| formula | case | theory | remark | log10 of the uptake rate on Pt(111) over that on SiO2 (250 °C) | log10 of the uptake rate on Pt(111) over that on SiO2 (400 °C) | log10 of the uptake rate on Pt(111) over that on SiO2 (550 °C) |
|---|---|---|---|---|---|---|
| bare Pt(111) versus amorphous SiO2 with 4.1 OH per nm² | initial uptake of MoCl5 with no inhibitor, precursor at 10 Pa | transition-state theory on r2SCAN+rVV10 (no better than guessing on published processes) | this method missed its lab check on sticking probabilities; first steps on ideal surfaces, not a film's selectivity; one patch of a glass that a learned potential made; the slab has a lower form; this approach missed its lab check on selectivity; uptake on Pt(111) may be too high; uptake on SiO2 may be too low | 1.0 | 1.8 | 2.2 |